DFT results

formula; case; functional; remark; result
HCOOH adsorbed on the Ru(10-15) surface with 1.8 preadsorbed acetylacetonate ligands per nm²; 1.69 nm² cell, acac: acetylacetonate; RPBE//rev-vdW-DF2; the same calculation in rev-vdW-DF2 missed its lab check on clean surfaces; adsorption energy E_ads (negative = bound) -0.31 eV
reaction H2* → 2 H* on Si-terminated tetragonal WSi2(112) precovered with 12.1 O per nm²; 1.24 nm² cell; harmonic transition-state theory on optB88-vdW//rev-vdW-DF2; "the same calculation in rev-vdW-DF2 missed its lab check on clean surfaces' barriers; the surface itself rearranges; the layer rearranges into a higher form than its reference, and a lower one may exist; the barrier may be too high, as the path starts above the reactants' lowest state; may include a further rebuilding of the surface; the products may have a lower form, or attract"; log10 of the reverse rate constant in s⁻¹ at 300 °C, per site at unit coverages 4.8
a-Si:H (10% H, H12Si108 cell); reaction Si-Si + CH3OH → Si-OCH3 + H-Si of one molecule with one Si-Si bond, at one 2.38 Å bond picked as typical, with the attacked Si bonded to 4 Si, and the leaving Si to 4 Si at angles of 96°, 110° and 131° to the bond, at the transition state; r2SCAN+rVV10; "a learned potential made the glass; other bonds change too; the highest of 2 saddles"; "wavenumber of the imaginary mode with the remaining glass immobilised 1128 cm⁻¹; Si···Si separation between the attacked centre and the departing atom 2.62 Å; distance from the molecule-derived O to the attacked Si site 3.07 Å; distance of the transferred hydrogen atom from the molecule's oxygen atom 1.52 Å; d(Si_leaving–H_transferred) 1.83 Å"
Ru substituting for Al at the Σ5 (310)[001] symmetric tilt grain boundary in θ-CuAl2; 2.2 solute atoms per nm²; PBEsol + Landauer transport; "the same calculation in r2SCAN missed its lab check on pure metals' clean boundaries; may include another fault beside the boundary; may not be converged"; "increase in resistance-area product over the clean boundary 0.363 fΩ m²; ASR (area-specific resistance) 0.810 fΩ m²; electron reflection coefficient R (mean) 43.6 %; area-normalised Landauer conductance, G/A 0.5386 ×10¹⁵ S/m²"